compound & case & functional & remark & result \\
\hline
OH-terminated amorphous Ta$_{2}$O$_{5}$ (4.7 OH nm⁻²) & C atom (in C12H29N3Ta; bonded to 2 H, N and C; one of 4 alike) of the adsorbed product of the step O-H* + Ta(NtBu)(NEt2)3 → O-Ta(NtBu)(NEt2)2* + HNEt2, coverage = 0.79/nm2 & r²SCAN ΔSCF on r²SCAN+rVV10 geometries & not checked against measurements; one small patch, and a learned potential made the glass; the surface is metastable, as it has a lower form; the product may have lower forms & core-level C 1s binding-energy shift (relative to C bonded to 2 H, N and C in gaseous Ta(NtBu)(NEt2)3, a mean over 6 such atoms) -1.34 eV; initial-state part of the C 1s shift (relative to C bonded to 2 H, N and C in gaseous Ta(NtBu)(NEt2)3, a mean over 6 such atoms) -0.48 eV; final-state (screening) part of the C 1s shift (relative to C bonded to 2 H, N and C in gaseous Ta(NtBu)(NEt2)3, a mean over 6 such atoms) -0.86 eV \\
(2×2)-O/Ru(0001) (0.25 ML, hcp hollow) & C atom (in C13H17HfO; bonded to 3 H and C; 3.1 Å above the adsorbate-free surface's top heavy atom) of reacted Hf(MeCp)2Me(OMe) (split into C13H17HfO (on O) and CH3 (on Ru)), coverage = 0.57/nm2 & PBEsol ΔSCF on r²SCAN+rVV10 geometries & not checked against measurements; other products may be lower & core-level C 1s binding-energy shift (relative to C bonded to 3 H and C in gaseous Hf(MeCp)2Me(OMe), after adding the adsorbate-free surface's work function) -0.29 eV \\
fluorine-passivated Si(100)-2×1 surface with a single F on every dimer atom & C atom (bonded to 3 H and Al; C-Al 1.97 Å; one of 2 alike) of intact adsorbed AlMe3, coverage = 0.85/nm2 & r²SCAN ΔSCF on r²SCAN+rVV10 geometries & not checked against measurements; at best metastable, as a reacted form is lower & C 1s binding energy shift relative to C bonded to 3 H and Al in gas-phase trimethylaluminum -1.24 eV; C 1s BE shift (initial-state only, vs. C bound to 3 H and Al in Me3Al gas) 0.45 eV; final-state (screening) contribution to the C 1s core-level shift relative to C bonded to 3 H and Al in gaseous AlMe3 -1.69 eV \\
pristine (-111) facet of m-ZrO$_{2}$ & C atom (bonded to 3 H and Al) of intact adsorbed AlMe2Cl, coverage = 0.75/nm2 & HSE06 ΔSCF on r²SCAN+rVV10 geometries & not checked against measurements & shift in C 1s binding energy from that of C bonded to 3 H and Al in gas-phase dimethylaluminum chloride (DMAC) -1.60 eV \\
bare Mo(110) & C atom (bonded to 2 C and Si, and to Mo of the surface) of intact adsorbed SiPh(OMe)3, coverage 0.65 per nm² & PBEsol ΔSCF on r²SCAN+rVV10 geometries & not checked against measurements & core-level C 1s binding-energy shift (relative to C bonded to 2 C and Si in gaseous SiPh(OMe)3, after adding the adsorbate-free surface's work function) -0.88 eV \\
Ir(111)-(2×2)-O (θ = 1/4, fcc sites) & C atom (bonded to 3 H and O; one of 4 alike) of intact adsorbed Ti(OMe)4, coverage = 0.98/nm2 & r²SCAN ΔSCF on r²SCAN+rVV10 geometries & not checked against measurements; a bond of the surface opens & core-level C 1s binding-energy shift (relative to C bonded to 3 H and O in gaseous Ti(OMe)4, after adding the adsorbate-free surface's work function) -0.95 eV; initial-state part of the C 1s shift (relative to C bonded to 3 H and O in gaseous Ti(OMe)4, after adding the adsorbate-free surface's work function) 1.24 eV; final-state (screening) part of the C 1s shift (relative to C bonded to 3 H and O in gaseous Ti(OMe)4, after adding the adsorbate-free surface's work function) -2.19 eV \\
hydroxylated wurtzite ZnO(0001) surface with 5.6 OH per nm² in bridge sites & C atom (bonded to 3 H and C) of intact adsorbed EtSH, coverage = 0.92/nm2 & r²SCAN ΔSCF on r²SCAN+rVV10 geometries & not checked against measurements; the slab has an unscreened polarization field; at best metastable, as a reacted form is lower; a bond of the surface opens & C 1s core-level shift (CLS) with respect to carbon bonded to 3 H and one C in the free ethanethiol molecule -1.96 eV; initial-state part of the C 1s shift (relative to C bonded to 3 H and C in gaseous EtSH) -0.53 eV; final-state (screening) part of the C 1s shift (relative to C bonded to 3 H and C in gaseous EtSH) -1.43 eV \\
bare monoclinic HfO2(-111) & C atom (bonded to N and 2 C; one of 2 alike) of intact adsorbed benzotriazole, coverage 0.76 per nm² & PBEsol ΔSCF on r²SCAN+rVV10 geometries & not checked against measurements; at best metastable, as a reacted form is lower & core-level C 1s binding-energy shift (relative to C bonded to N and 2 C in gaseous benzotriazole, a mean over 2 such atoms) 0.40 eV \\